Computed values

PBEsol on HSE06 geometries gives Al on Zn's site next to a vacancy of Zn in wurtzite ZnO (space group P63mc) (charge 0, spin 1/2, about C1 symmetry, nucleus: Zn with 4 O at 1.93 to 2.01 Å, 2.01 Å from the atom with the most spin) (remark: the isotropic part lacks core polarization) an isotropic part of the zinc-67 hyperfine coupling of -12.8 MHz and an axial hyperfine parameter b(⁶⁷Zn) (where A∥ = a + 2b) of 2.49 MHz.